DFT results

Ba4AgZn (P4/mmm, no. 123); HSE06; bulk elastic modulus: 15 GPa